First-principles data

SCAN gives InYSn2 in P4/mmm a D(E) averaged from about 0.2 eV below to about 0.2 eV above E_F of 0.388 states/eV per atom.

WC gives CrIr3 in Pm-3m a D(E) averaged from about 0.2 eV below to about 0.2 eV above E_F of 0.715 states/eV per atom, an average band velocity magnitude at E_F of 5.769 10⁵ m/s, a spin polarisation near the Fermi level of 39.63 % and a largest on-site spin moment of 1.532 μ_B.

PBEsol predicts that 1T-silicon ditelluride (remark: doubtful) has a D(E) averaged from about 0.2 eV below to about 0.2 eV above E_F of 0.448 states/eV per atom and an average band velocity magnitude at E_F of 5.834 10⁵ m/s.

LDA (VWN) gives MgPt2In in Fm-3m a D(E) averaged from about 0.2 eV below to about 0.2 eV above E_F of 0.405 states/eV per atom and an average band velocity magnitude at E_F of 8.889 10⁵ m/s.

optB86b-vdW predicts that Au3Ag2Sn in R32 (in the unit cell of Au3In2Sn) has a D(E) averaged from about 0.2 eV below to about 0.2 eV above E_F of 0.362 states/eV per atom.

SCAN+rVV10 gives HfZrLiZn in P4mm a D(E) averaged from about 0.2 eV below to about 0.2 eV above E_F of 0.974 states/eV per atom and an average band velocity magnitude at E_F of 2.457 10⁵ m/s.

PBEsol gives BaMgCu2P2 in P-3m1 (-0.5% biaxial strain in the (11-20) plane) a D(E) averaged from about 0.2 eV below to about 0.2 eV above E_F of 0.105 states/eV per atom, a strain energy of 0.451 meV per atom and a mean in-plane stress σ_∥ (positive = tensile) of -0.815 GPa.

WC gives HfZnNiAl in P6_3mc a D(E) averaged from about 0.2 eV below to about 0.2 eV above E_F of 0.363 states/eV per atom.

HISS gives CsCl-type InLa in Pm-3m a D(E) averaged from about 0.2 eV below to about 0.2 eV above E_F of 0.319 states/eV per atom and an average band velocity magnitude at E_F of 5.352 10⁵ m/s.

GAM predicts that LiRh2Al in Fm-3m has a D(E) averaged from about 0.2 eV below to about 0.2 eV above E_F of 0.740 states/eV per atom and an average band velocity magnitude at E_F of 5.065 10⁵ m/s.

BLYP gives YRu2Cu2C in P4/mmm a D(E) averaged from about 0.2 eV below to about 0.2 eV above E_F of 0.690 states/eV per atom.

optB88-vdW+SOC predicts that VMnRu2 in P4/mmm has a D(E) averaged from about 0.2 eV below to about 0.2 eV above E_F of 0.726 states/eV per atom, a largest on-site spin moment of 3.077 μ_B and a maximum absolute site-resolved orbital moment m_orb of 0.032 μ_B.